Calculated properties

1. amorphous oxide of In and Zn in the atomic ratio 1:1, Zn atom (bonded to 4 O at 1.91 to 2.25 Å), defect-free, melt-quenched sample 5: r²SCAN (remark: such values missed their lab check; a learned potential made the glass) quadrupole coupling C_Q of ⁶⁷Zn 36.7 MHz, field-gradient asymmetry η 0.49